DFT results

We ran r²SCAN+rVV10 on a surface O atom (bonded to 2 Hf, and to Zr of the adsorbate; 0.1 Å above the adsorbate-free surface's top heavy atom) beside the adsorbed product of the step ZrCl4 → ZrCl3* + Cl* on clean monoclinic HfO2(-111) surface (at a coverage of 0.76/nm²) (remark: the product may have lower forms) and found that its min. O-Hf bond distance is 2.18 Å, its longest O-Hf bond distance is 2.23 Å and its O–Zr(ads) bond length is 1.95 Å.